Calculated properties

compound	case	theory	remark	result
cubic Y2O3	vacant Y site, charge +1, spin 1, on the Y site with 6 O at a mean 2.28 Å, about C1 symmetry, nucleus: Y with 6 O at 2.21 to 2.33 Å, 2.28 Å from the atom with the most spin	DD-PBE0 on HSE06 geometries	the state is in doubt; the isotropic part lacks core polarization	⁸⁹Y Fermi contact coupling a_iso 3.32 MHz; ⁸⁹Y dipolar hyperfine coupling constant T (A∥ = A_iso + 2T) 0.14 MHz
gas-phase dissociation LuMe2⁻ → LuMe + CH3⁻	-	ωB97M-V//ωB97X-D3(BJ)	not checked against measurements	reaction energy for dissociation at 0 K 2.97 eV